With PBE, we obtain for orthorhombic CdZnSeS (Pmm2, #25) (1 + 1 superlattice) a mean distance from S to its 4 nearest neighbours of 2.481 Å.